Formula	Symmetry	Functional	Result
Ti6ZnGa	Pm-3	DFT-r2SCAN	log moment slope with log volume 7.21; hydrostatic bulk modulus 116 GPa
tin(IV) selenite	Pa-3, cubic	DFT-r2SCAN	electrons per atom (filled shells, Sn 5s) 0.6; band centre from the valence band top (filled shells, Sn 5s) -7.21 eV; electrons per atom (filled shells, Sn 5p) 1.0; band centre from the valence band top (filled shells, Sn 5p) -4.66 eV; electrons per atom (filled shells, Se 4p) 2.1; band centre from the valence band top (filled shells, Se 4p) -4.44 eV
CsRb2Bi	Fm-3m	r2SCAN+rVV10	electrons per atom (filled shells, Bi 6p) 4.8; band centre from the valence band top (filled shells, Bi 6p) -0.39 eV
Ba2FeOsO6	R-3m, rhombohedral	r2SCAN+U	nearest neighbours (Fe–O) 1.96 Å; nearest neighbours (Os–O) 1.96 Å; nearest neighbours (Ba–O) 2.77 Å
KAg2Hg2F7	Imm2, orthorhombic	r2SCAN shifted to the HSE06 gap	refractive index at long wavelengths 1.73; electronic permittivity 2.98; refractive index at 589 nm 1.81; birefringence at long wavelengths 0.038; birefringence at 589 nm 0.018; onset of direct absorption at 1 per μm 2.53 eV
Hf2In2C	R-3m, rhombohedral	DFT-r2SCAN	nearest neighbours (Hf–C) 2.27 Å; nearest neighbours (In–In) 2.80 Å
LaPd2SbAs	P4/nmm, tetragonal	DFT-r2SCAN	field gradient Vzz (La) -2.67 ×10²¹ V/m²; field gradient's asymmetry (La) 0.00; quadrupole coupling size (La) 13.3 MHz; highest NQR line (La) 2.85 MHz; field gradient Vzz (Sb) 3.03 ×10²¹ V/m²; field gradient's asymmetry (Sb) 0.00
Hf4GaAlC2	P-6m2, hexagonal	DFT-r2SCAN	states at the Fermi level 0.27 per eV per atom